tetragonal B2S2Te (No. 109), under an applied pressure of 4.5 GPa
functional: DFT-PBE
unit-cell parameter a: 6.130 Å
unit cell dimension c: 8.560 Å
density: 4.405 g/cm³
mean NN distance: 1.981 Å
shortest bond length from Te to its first coordination sphere: 2.239 Å
maximum distance from Te to its first-shell neighbors: 2.239 Å

Cd4Te3Se (P-43m), -1.5% biaxial strain in the (111) plane
functional: DFT (LDA)
strain energy per atom: 3.941 meV/atom
avg. in-plane stress (+ = tension): -1.245 GPa

GeSe, 2D sheet
functional: DFT (LDA)
electron affinity (EA): 3.61 eV

trigonal InNiCo (No. 156)
functional: DFT-PBE
formation enthalpy: 0.17 eV/atom

Co2GeSi (Pmma)
functional: DFT-PBE
near-Fermi-level density of states (DOS, window half-width ≈ 0.2 eV): 1.171 states/eV per atom
spin polarisation near the Fermi level: -68.88 %
maximum spin magnetic moment on a single atom: 0.591 Bohr magnetons

CdHg2Te3 (C2), +0.75% uniaxial strain along [100]
functional: DFT-PBEsol
computed E_gap: 0.44 eV

monoclinic ordered Zr0.25Ti0.75Si (No. 6), (001) plane strained biaxially by -0.75%
functional: DFT-PBEsol
unit-cell parameter a: 5.019 Å
lattice parameter b: 3.633 Å
unit cell dimension c: 6.640 Å
density: 4.762 g/cm³
mean NN distance: 2.488 Å
shortest bond length from Si to its first coordination sphere: 2.387 Å

hexagonal Sn2Mo (No. 180), (0001) plane strained biaxially by -1.6%
functional: DFT-PBEsol
strain energy per atom: 8.430 meV/atom
avg. in-plane stress (+ = tension): -4.581 GPa

CoNiSi4 (P4/mmm), +3% biaxial strain in the (001) plane
functional: DFT-PBEsol
remark: doubtful
strain energy per atom: 15.48 meV/atom

orthorhombic AlInAsSb (No. 25), fixed GaAlAsSb cell
functional: DFT-PBEsol
modulus of rigidity (Hill average): 25.24 GPa
Young's modulus E in the Hill approximation: 68.80 GPa

Al2NP (R3m)
functional: BLYP
computed E_gap: 0.00 eV

tetragonal LaMnAsBi (No. 139)
functional: DFT-PBE
net magnetic moment μ: 0.00 μB per atom

orthorhombic ordered W0.5Mo0.5 (No. 65), (001) plane strained biaxially by -4.5%
functional: DFT (LDA)
near-Fermi-level density of states (DOS, window half-width ≈ 0.2 eV): 0.560 states/eV per atom
⟨vF⟩: 8.074 10⁵ m/s

cubic K6NI3 (No. 225)
functional: PET-MAD-S 1.6 (machine-learned potential)
remark: without LO-TO splitting
top zone-centre optical mode: 307 cm^-1

MoSeTe, 2D sheet
functional: DFT (LDA)
computed E_gap: 0.21 eV

orthorhombic Zr2HfLi (No. 25)
functional: DFT-PBEsol
unit-cell parameter a: 3.016 Å
lattice parameter b: 5.047 Å
unit cell dimension c: 5.498 Å
density: 7.299 g/cm³
mean NN distance: 3.016 Å
shortest bond length from Li to its first coordination sphere: 3.016 Å